{"compound": "tetragonal ordered Sr0.5Ca0.5TiO3", "space_group": "I-42m, #121", "method": "DFT-HSE06", "remark": "doubtful: the cell and its end members may not have kept one structure", "CaTiO3–SrTiO3 mixing energy (I4/mcm endmembers as reference) [meV/atom]": 8.127}